Computed values

FeRhO3 (R3c, rhombohedral), start: r²SCAN by G0W0@r²SCAN => band gap by G0W0 from r2SCAN 1.94 eV, least direct gap within one spin by G0W0 from r2SCAN 1.94 eV, splitting of the conduction edge between the spins by G0W0 from r2SCAN 0.00 eV, splitting of the valence edge between the spins by G0W0 from r2SCAN 0.00 eV
WBO3 (R-3c, rhombohedral), start: r²SCAN by G0W0@r²SCAN => band gap by G0W0 from r2SCAN 2.92 eV, least direct gap within one spin by G0W0 from r2SCAN 2.97 eV, splitting of the conduction edge between the spins by G0W0 from r2SCAN 0.00 eV, splitting of the valence edge between the spins by G0W0 from r2SCAN 0.00 eV